First-principles data

At the r2SCAN with half a core hole level, an O atom (neighbours Zn at 1.88 Å (which has 3 O), Zn at 2.06 Å (4 O), Zn at 2.06 Å (4 O), In at 2.19 Å (6 O)) in indium zinc oxide (amorphous, 1 In per 3 Zn) (defect-free, quenched sample 4, 1 eV broadening, energy scale calibrated to ZnO's measured peak) (remark: such values missed their lab check; a learned potential made the glass) shows an onset of the O K-edge absorption (where the cross-section reaches 0.25 Mb) of 531.78 eV, a centroid of the O K-edge absorption (over 528 to 548 eV) of 538.61 eV, a peak energy of the O K-edge absorption (1st of 3 peaks) of 533.5 eV, a peak energy of the O K-edge absorption (2nd of 3 peaks) of 536.4 eV and a peak energy of the O K-edge absorption (3rd of 3 peaks) of 546.8 eV.

According to r2SCAN with a full core hole, an O atom (of a hydroxyl; neighbours Zn at 1.98 Å (which has 4 O), In at 2.19 Å (5 O), In at 2.53 Å (6 O); H at 0.970 Å; 0.97 Å from the defect) at interstitial H (charge +1; as a hydroxyl; nearest metals Zn at 2.3 Å, In at 2.6 Å, In at 2.8 Å, Ga at 2.8 Å and Zn at 3.3 Å) in amorphous phase of In-Ga-Zn-O with 1:1:2 cation stoichiometry (1 eV broadening, energy scale calibrated to ZnO's measured peak) (remark: such values missed their lab check; a learned potential made the glass) has an onset of the O K-edge absorption (where the cross-section reaches 0.25 Mb) of 533.48 eV, a centroid of the O K-edge absorption (over 528 to 548 eV) of 539.20 eV, a peak energy of the O K-edge absorption (1st of 3 peaks) of 535.5 eV, a peak energy of the O K-edge absorption (2nd of 3 peaks) of 538.6 eV and a peak energy of the O K-edge absorption (3rd of 3 peaks) of 544.2 eV.

At the r2SCAN with a full core hole level, an O atom (neighbours Ga at 1.86 Å (which has 4 O), Ga at 2.06 Å (4 O), In at 2.18 Å (6 O), In at 2.33 Å (6 O); 2.35 Å from the defect) at an O vacancy (charge 0; the missing O was bonded to 1 In and 2 Ga; nearest metals Ga at 1.6 Å, In at 1.7 Å, Ga at 2.4 Å, Zn at 2.6 Å and In at 3.4 Å) in amorphous In-Ga-Zn oxide (In:Ga:Zn = 3:1:1) (1 eV broadening, energy scale calibrated to ZnO's measured peak) (remark: such values missed their lab check; a learned potential made the glass) shows an onset of the O K-edge absorption (where the cross-section reaches 0.25 Mb) of 532.52 eV, a centroid of the O K-edge absorption (over 528 to 548 eV) of 538.22 eV, a peak energy of the O K-edge absorption (1st of 2 peaks) of 534.3 eV and a peak energy of the O K-edge absorption (2nd of 2 peaks) of 539.1 eV.

According to r2SCAN with a full core hole, an O atom (neighbours Zn at 1.96 Å (which has 4 O), In at 2.11 Å (5 O), In at 2.13 Å (5 O), Zn at 2.32 Å (4 O)) in low-density a-InGaZnO4 (ρ = 4.75 g/cm³) (defect-free, quenched sample 3, 1 eV broadening, energy scale calibrated to ZnO's measured peak) (remark: such values missed their lab check; a learned potential made the glass) has an onset of the O K-edge absorption (where the cross-section reaches 0.25 Mb) of 531.61 eV, a centroid of the O K-edge absorption (over 528 to 548 eV) of 538.19 eV, a peak energy of the O K-edge absorption (1st of 2 peaks) of 534.5 eV and a peak energy of the O K-edge absorption (2nd of 2 peaks) of 545.2 eV.

According to LAK with a full core hole on r2SCAN geometries, an O atom (neighbours Ga at 1.90 Å (which has 4 O), In at 2.11 Å (5 O), In at 2.25 Å (6 O), In at 2.33 Å (6 O)) in indium gallium oxide (amorphous, 3 In per 1 Ga) (defect-free, quenched sample 3, 1 eV broadening, energy scale calibrated to ZnO's measured peak) (remark: such values missed their lab check; a learned potential made the glass) has an onset of the O K-edge absorption (where the cross-section reaches 0.25 Mb) of 532.43 eV, a centroid of the O K-edge absorption (over 528 to 548 eV) of 538.09 eV and a peak energy of the O K-edge absorption (the only peak) of 534.9 eV.

According to r2SCAN with half a core hole, an O atom (neighbours Ga at 1.87 Å (which has 4 O), Ga at 1.98 Å (5 O), Zn at 2.05 Å (5 O)) in amorphous phase of In-Ga-Zn-O with 2:1:2 cation stoichiometry (defect-free, quenched sample 2, 1 eV broadening, energy scale calibrated to ZnO's measured peak) (remark: such values missed their lab check; a learned potential made the glass) has an onset of the O K-edge absorption (where the cross-section reaches 0.25 Mb) of 532.25 eV, a centroid of the O K-edge absorption (over 528 to 548 eV) of 538.75 eV, a peak energy of the O K-edge absorption (1st of 2 peaks) of 534.8 eV and a peak energy of the O K-edge absorption (2nd of 2 peaks) of 542.2 eV.

At the r2SCAN with half a core hole level, an O atom (of a hydroxyl; neighbours In at 2.20 Å (which has 5 O), In at 2.27 Å (6 O), In at 2.42 Å (6 O); H at 0.970 Å; 0.97 Å from the defect) at interstitial H (charge +1; as a hydroxyl; nearest metals In at 2.6 Å, In at 2.7 Å, In at 2.7 Å, Zn at 2.8 Å and Ga at 3.2 Å) in amorphous phase of In-Ga-Zn-O with 2:1:1 cation stoichiometry (1 eV broadening, energy scale calibrated to ZnO's measured peak) (remark: such values missed their lab check; a learned potential made the glass) shows an onset of the O K-edge absorption (where the cross-section reaches 0.25 Mb) of 533.14 eV, a centroid of the O K-edge absorption (over 528 to 548 eV) of 539.83 eV, a peak energy of the O K-edge absorption (1st of 4 peaks) of 535.1 eV, a peak energy of the O K-edge absorption (2nd of 4 peaks) of 537.6 eV, a peak energy of the O K-edge absorption (3rd of 4 peaks) of 539.4 eV and a peak energy of the O K-edge absorption (4th of 4 peaks) of 544.3 eV.

According to r2SCAN with a full core hole, an O atom (neighbours Zn at 1.93 Å (which has 4 O), In at 2.07 Å (5 O), In at 2.12 Å (5 O)) in amorphous phase of In-Ga-Zn-O with 5:1:6 cation stoichiometry (defect-free, quenched sample 4, 1 eV broadening, energy scale calibrated to ZnO's measured peak) (remark: such values missed their lab check; a learned potential made the glass) has an onset of the O K-edge absorption (where the cross-section reaches 0.25 Mb) of 531.37 eV, a centroid of the O K-edge absorption (over 528 to 548 eV) of 538.38 eV, a peak energy of the O K-edge absorption (1st of 3 peaks) of 533.2 eV, a peak energy of the O K-edge absorption (2nd of 3 peaks) of 537.5 eV and a peak energy of the O K-edge absorption (3rd of 3 peaks) of 546.0 eV.

At the r2SCAN with half a core hole level, an O atom (neighbours In at 2.17 Å (which has 6 O), In at 2.23 Å (6 O), In at 2.23 Å (6 O), In at 2.28 Å (5 O)) in amorphous In-Ga-Zn oxide (In:Ga:Zn = 10:1:1) (defect-free, quenched sample 1, 1 eV broadening, energy scale calibrated to ZnO's measured peak) (remark: such values missed their lab check; a learned potential made the glass) shows an onset of the O K-edge absorption (where the cross-section reaches 0.25 Mb) of 531.03 eV, a centroid of the O K-edge absorption (over 528 to 548 eV) of 538.08 eV, a peak energy of the O K-edge absorption (1st of 2 peaks) of 533.8 eV and a peak energy of the O K-edge absorption (2nd of 2 peaks) of 538.9 eV.

At the r2SCAN with a full core hole level, an O atom (neighbours Ga at 1.88 Å (which has 5 O), Ga at 1.94 Å (5 O), Zn at 2.13 Å (6 O), In at 2.49 Å (6 O)) in amorphous phase of In-Ga-Zn-O with 4:1:1 cation stoichiometry (defect-free, quenched sample 2, 1 eV broadening, energy scale calibrated to ZnO's measured peak) (remark: such values missed their lab check; a learned potential made the glass) shows an onset of the O K-edge absorption (where the cross-section reaches 0.25 Mb) of 532.45 eV, a centroid of the O K-edge absorption (over 528 to 548 eV) of 538.61 eV, a peak energy of the O K-edge absorption (1st of 3 peaks) of 534.8 eV, a peak energy of the O K-edge absorption (2nd of 3 peaks) of 538.9 eV and a peak energy of the O K-edge absorption (3rd of 3 peaks) of 544.6 eV.

At the r2SCAN with a full core hole level, an O atom (neighbours Ga at 1.83 Å (which has 4 O), Ga at 1.89 Å (4 O), Zn at 1.92 Å (4 O); 2.41 Å from the defect) at an O vacancy (charge 0; the missing O was bonded to 3 Ga; nearest metals Ga at 1.5 Å, Ga at 1.7 Å, Ga at 2.6 Å, Ga at 3.4 Å and Zn at 3.4 Å) in amorphous In-Ga-Zn oxide (In:Ga:Zn = 1:2:1) (1 eV broadening, energy scale calibrated to ZnO's measured peak) (remark: such values missed their lab check; a learned potential made the glass) shows an onset of the O K-edge absorption (where the cross-section reaches 0.25 Mb) of 532.85 eV, a centroid of the O K-edge absorption (over 528 to 548 eV) of 538.87 eV, a peak energy of the O K-edge absorption (1st of 2 peaks) of 536.1 eV and a peak energy of the O K-edge absorption (2nd of 2 peaks) of 543.5 eV.

At the LAK with a full core hole on r2SCAN geometries level, an O atom (of a hydroxyl; neighbours Ga at 1.90 Å (which has 5 O), Ga at 2.01 Å (6 O); H at 0.969 Å; 0.97 Å from the defect) at interstitial H (charge +1; as a hydroxyl; nearest metals Ga at 2.3 Å, Ga at 2.6 Å, Ga at 2.7 Å, Ga at 2.8 Å and Ga at 2.9 Å) in glassy Ga2O3 (1 eV broadening, energy scale calibrated to ZnO's measured peak) (remark: such values missed their lab check; a learned potential made the glass; includes a lasting rearrangement of the glass) shows an onset of the O K-edge absorption (where the cross-section reaches 0.25 Mb) of 533.90 eV, a centroid of the O K-edge absorption (over 528 to 548 eV) of 539.64 eV, a peak energy of the O K-edge absorption (1st of 2 peaks) of 536.0 eV and a peak energy of the O K-edge absorption (2nd of 2 peaks) of 541.7 eV.

According to r2SCAN with a full core hole, a random O atom in amorphous phase of In-Ga-Zn-O with 2:2:1 cation stoichiometry (defect-free) (remark: such values missed their lab check; a learned potential made the glass) has an onset of the O K-edge absorption (where the cross-section reaches 0.25 Mb, with 1 eV broadening, calibrated to ZnO's measured peak, mean over the 4 sites where it's bonded to 1 In and 2 Ga) of 532.38 eV, an onset of the O K-edge absorption (where the cross-section reaches 0.25 Mb, with 1 eV broadening, calibrated to ZnO's measured peak, mean over the 6 sites where it's bonded to 1 In, 1 Ga and 1 Zn) of 531.72 eV, a centroid of the O K-edge absorption (over 528 to 548 eV, with 1 eV broadening, calibrated to ZnO's measured peak, mean over 32 sites) of 538.44 eV, a centroid of the O K-edge absorption (over 528 to 548 eV, with 1 eV broadening, calibrated to ZnO's measured peak, lowest of 32 sites) of 537.93 eV, a centroid of the O K-edge absorption (over 528 to 548 eV, with 1 eV broadening, calibrated to ZnO's measured peak, highest of 32 sites) of 538.83 eV and a scatter (1σ) of the centroid of the O K-edge absorption (over 32 sites) of 0.24 eV.

According to r2SCAN with a full core hole, an O atom (of a hydroxyl; neighbours Zn at 2.05 Å (which has 4 O), Zn at 2.05 Å (4 O), Zn at 2.15 Å (4 O); H at 0.987 Å; 0.99 Å from the defect) at interstitial H (charge +1; as a hydroxyl; nearest metals Zn at 2.5 Å, Zn at 2.5 Å, Zn at 2.6 Å, Zn at 2.7 Å and Ga at 3.2 Å) in amorphous phase of In-Ga-Zn-O with 1:1:4 cation stoichiometry (1 eV broadening, energy scale calibrated to ZnO's measured peak) (remark: such values missed their lab check; a learned potential made the glass) has an onset of the O K-edge absorption (where the cross-section reaches 0.25 Mb) of 533.59 eV, a centroid of the O K-edge absorption (over 528 to 548 eV) of 539.23 eV, a peak energy of the O K-edge absorption (1st of 3 peaks) of 537.0 eV, a peak energy of the O K-edge absorption (2nd of 3 peaks) of 539.0 eV and a peak energy of the O K-edge absorption (3rd of 3 peaks) of 542.6 eV.

At the r2SCAN with half a core hole level, an O atom (neighbours Ga at 1.84 Å (which has 4 O), Ga at 1.84 Å (4 O), In at 2.08 Å (5 O)) in amorphous In-Ga oxide (In:Ga = 1:1) (defect-free, quenched sample 4, 1 eV broadening, energy scale calibrated to ZnO's measured peak) (remark: such values missed their lab check; a learned potential made the glass) shows an onset of the O K-edge absorption (where the cross-section reaches 0.25 Mb) of 533.15 eV, a centroid of the O K-edge absorption (over 528 to 548 eV) of 539.13 eV, a peak energy of the O K-edge absorption (1st of 2 peaks) of 536.1 eV and a peak energy of the O K-edge absorption (2nd of 2 peaks) of 539.9 eV.

At the r2SCAN with half a core hole level, an O atom (of a hydroxyl; neighbours In at 2.20 Å (which has 5 O), In at 2.21 Å (5 O), In at 2.62 Å (6 O); H at 0.995 Å; 1.0 Å from the defect) at interstitial H (charge +1; as a hydroxyl; nearest metals In at 2.6 Å, In at 2.7 Å, In at 2.8 Å, In at 2.9 Å and In at 3.1 Å) in glassy In2O3 (1 eV broadening, energy scale calibrated to ZnO's measured peak) (remark: such values missed their lab check; a learned potential made the glass) shows an onset of the O K-edge absorption (where the cross-section reaches 0.25 Mb) of 532.64 eV, a centroid of the O K-edge absorption (over 528 to 548 eV) of 539.76 eV, a peak energy of the O K-edge absorption (1st of 5 peaks) of 534.5 eV, a peak energy of the O K-edge absorption (2nd of 5 peaks) of 536.8 eV, a peak energy of the O K-edge absorption (3rd of 5 peaks) of 539.7 eV and a peak energy of the O K-edge absorption (4th of 5 peaks) of 540.9 eV.

According to r2SCAN with half a core hole, an O atom (neighbours Ga at 1.82 Å (which has 4 O), Zn at 1.87 Å (4 O), Ga at 1.88 Å (3 O); 3.06 Å from the defect) at an O vacancy (charge 0; the missing O was bonded to 3 Ga; nearest metals Ga at 1.4 Å, Ga at 1.7 Å, Ga at 1.9 Å, Zn at 3.5 Å and Zn at 3.5 Å) in amorphous phase of In-Ga-Zn-O with 1:3:2 cation stoichiometry (1 eV broadening, energy scale calibrated to ZnO's measured peak) (remark: such values missed their lab check; a learned potential made the glass) has an onset of the O K-edge absorption (where the cross-section reaches 0.25 Mb) of 532.67 eV, a centroid of the O K-edge absorption (over 528 to 548 eV) of 539.28 eV, a peak energy of the O K-edge absorption (1st of 4 peaks) of 535.4 eV, a peak energy of the O K-edge absorption (2nd of 4 peaks) of 537.1 eV, a peak energy of the O K-edge absorption (3rd of 4 peaks) of 538.3 eV and a peak energy of the O K-edge absorption (4th of 4 peaks) of 541.5 eV.

At the r2SCAN with a full core hole level, an O atom (neighbours Ga at 1.85 Å (which has 4 O), Ga at 1.86 Å (4 O), In at 2.20 Å (6 O)) in amorphous phase of In-Ga-Zn-O with 5:1:3 cation stoichiometry (defect-free, quenched sample 2, 1 eV broadening, energy scale calibrated to ZnO's measured peak) (remark: such values missed their lab check; a learned potential made the glass) shows an onset of the O K-edge absorption (where the cross-section reaches 0.25 Mb) of 532.30 eV, a centroid of the O K-edge absorption (over 528 to 548 eV) of 538.49 eV, a peak energy of the O K-edge absorption (1st of 2 peaks) of 537.3 eV and a peak energy of the O K-edge absorption (2nd of 2 peaks) of 546.4 eV.

At the r2SCAN with a full core hole level, an O atom (neighbours Zn at 1.87 Å (which has 4 O), Zn at 2.01 Å (5 O), In at 2.18 Å (6 O), In at 2.18 Å (6 O)) in indium zinc oxide (amorphous, 1 In per 1 Zn) (defect-free, quenched sample 3, 1 eV broadening, energy scale calibrated to ZnO's measured peak) (remark: such values missed their lab check; a learned potential made the glass) shows an onset of the O K-edge absorption (where the cross-section reaches 0.25 Mb) of 532.10 eV, a centroid of the O K-edge absorption (over 528 to 548 eV) of 538.40 eV, a peak energy of the O K-edge absorption (1st of 2 peaks) of 533.9 eV and a peak energy of the O K-edge absorption (2nd of 2 peaks) of 538.3 eV.

According to r2SCAN with half a core hole, an O atom (neighbours Zn at 1.96 Å (which has 4 O), Zn at 2.06 Å (4 O), In at 2.11 Å (6 O), In at 2.13 Å (5 O)) in amorphous phase of In-Ga-Zn-O with 3:1:2 cation stoichiometry (defect-free, quenched sample 4, 1 eV broadening, energy scale calibrated to ZnO's measured peak) (remark: such values missed their lab check; a learned potential made the glass) has an onset of the O K-edge absorption (where the cross-section reaches 0.25 Mb) of 531.94 eV, a centroid of the O K-edge absorption (over 528 to 548 eV) of 538.90 eV, a peak energy of the O K-edge absorption (1st of 3 peaks) of 534.5 eV, a peak energy of the O K-edge absorption (2nd of 3 peaks) of 539.8 eV and a peak energy of the O K-edge absorption (3rd of 3 peaks) of 545.3 eV.